H$_2$S adsorbed on bare Ti-terminated TiN(111), coverage 1.08 per nm², reacted: split into S (on Ti) and 2 × H (on Ti), 2 S-H bonds opened by r2SCAN+rVV10 (remark: this method missed its lab check; the slab's magnetism is unchecked; the slab's magnetism is probably much exaggerated; other products may be lower) → reactive adsorption energy from the gas (negative if exothermic) -6.46 eV
InMe3 adsorbed on dried amorphous SiO2, with strained, exposed Si and 1.4 free OH per nm², coverage 0.69 per nm², reacted: split into InC2H6 (on O) and CH3 (on Si), 1 In-C bond opened by rev-vdW-DF2//r2SCAN+rVV10 (remark: the same calculation in r2SCAN+rVV10 missed its lab check; one small patch, and a learned potential made the glass; the surface is metastable, as it has a lower form; other products may be lower) → reactive adsorption energy from the gas (negative if exothermic) -2.84 eV
SiCl4 adsorbed on bare monoclinic HfO2(-111), coverage 0.76 per nm², reacted: split into SiCl3 (on Hf and O) and Cl (on Hf), 1 Si-Cl bond opened by HSE06-D3//r2SCAN+rVV10 (remark: not checked against measurements; other products may be lower) → reactive adsorption energy from the gas (negative if exothermic) -3.13 eV
AlMe3 adsorbed on Si(100)-(2×1), with one Cl on each dimer atom, coverage 0.85 per nm², reacted: split into AlC2H6Cl (with Cl from the surface, unbound) and CH3 (on Si), 1 Al-C bond opened by RPBE-D3//r2SCAN+rVV10 (remark: not checked against measurements; counts from the monomer, though the vapour can be largely dimers; other products may be lower) → reactive adsorption energy from the gas (negative if exothermic) -1.31 eV
HF on fluorinated m-ZrO$_2$(001) (7.5 bridging F/nm²), coverage 0.93 per nm², reacted: split into F (on Zr) and H (on O), 1 F-H bond opened by ωB97M-V//r2SCAN+rVV10 (remark: not checked against measurements) → reactive adsorption energy from the gas (negative if exothermic) -1.53 eV
hexafluorobutadiene adsorbed on Ru(0001), with a full layer of H in fcc hollows, coverage 0.99 per nm², reacted: C4HF6 (with H from the surface, on Ru), 1 C-F bond opened and 1 C-F bond formed by rev-vdW-DF2 (remark: not checked against measurements; other products may be lower) → reactive adsorption energy from the gas (negative if exothermic) -1.44 eV
MeCHO adsorbed on amorphous Si3N4 with 4.3 NH2 and 4.3 NH per nm², coverage 0.86 per nm², reacted: its O on 1 Si, 1 of its C on 1 N, inserted into a surface bond, and in the surface 1 Si-N bond opened by ωB97M-V//r2SCAN+rVV10 (remark: not checked against measurements; one small patch, and a learned potential made the glass; the surface is metastable, as it has a lower form; other products may be lower) → reactive adsorption energy from the gas (negative if exothermic) -1.59 eV
SnCl4 adsorbed on bare Ir(111), coverage 0.98 per nm², reacted: split into SnCl3 (on Ir) and Cl (on Ir), 1 Sn-Cl bond opened by r2SCAN+rVV10 (remark: this method missed its lab check; other products may be lower) → reactive adsorption energy from the gas (negative if exothermic) -3.38 eV
N$_2$H$_4$ at bare θ-TaN(0001) with Ta termination, coverage 1.12 per nm², reacted: split into 2 × NH2 (on Ta), 1 N-N bond opened by r2SCAN+rVV10 (remark: this method missed its lab check; the surface is metastable, as it has a lower form; other products may be lower) → reactive adsorption energy from the gas (negative if exothermic) -6.16 eV
SiH2Cl2 adsorbed on bare rutile TiO2(110), coverage 0.87 per nm², reacted: split into SiHCl2 (on O and Ti) and H (on O), 1 Si-H bond opened by RPBE-D3//r2SCAN+rVV10 (remark: not checked against measurements; electrons probably enter the slab's conduction band, so it's sensitive to the cell and method; depends on the slab's thickness; other products may be lower) → reactive adsorption energy from the gas (negative if exothermic) -1.28 eV
acetylacetone (enol) adsorbed on hydroxylated wurtzite ZnO(10-10), with 3.0 terminal OH, 3.0 bridging OH and 3.0 H2O per nm², coverage 0.75 per nm², reacted: split into C5H7O2 (on Zn) and H (on O), 1 O-H bond opened by HSE06-D3//r2SCAN+rVV10 (remark: not checked against measurements; other products may be lower) → reactive adsorption energy from the gas (negative if exothermic) -0.65 eV
adsorbed SiH$_3$Cl on bare Mo(110), coverage 0.89 per nm², reacted: split into SiH2 (on Mo), H (on Mo) and Cl (on Mo), 1 Si-H and 1 Si-Cl bonds opened by RPBE (remark: the same calculation in r2SCAN+rVV10 missed its lab check; other products may be lower) → reactive adsorption energy from the gas (negative if exothermic) -3.03 eV